[one-shot HSE06 on r2SCAN+rVV10 orbitals and geometries] a free-standing (011) film of 8 cation layers cut from polar orthorhombic (Pca21) Hf0.5Zr0.5O2, polar axis c, Hf and Zr in alternate planes, with 2 × (F⁻ added on the positive face and O replaced by F on the negative face) per 37 Å² cell, faces named by its polarization as cut (remark: not checked against measurements; the film left that phase as it relaxed, and what it became depends on the search; rough, as the bare film leaves this phase): energy change from the bare film (per pair of charges put on the faces, taking up HF and giving off H2O, negative if favorable) = -1.417 eV
[HSE06 on r2SCAN+rVV10 geometries] unsupported 3-cation-layer (001) slab cleaved from ferroelectric o-ZrO2 (Pca21), polar axis c, 1×2 cell, with 1 × (O²⁻ added on the positive face and O²⁻ taken off on the negative face) per 53 Å² cell (remark: not checked against measurements; it may have no barrier to the lower form; rough, as the bare film leaves this phase; only metastable): energy change from the bare film (per pair of charges put on the faces, negative if favorable) = 3.279 eV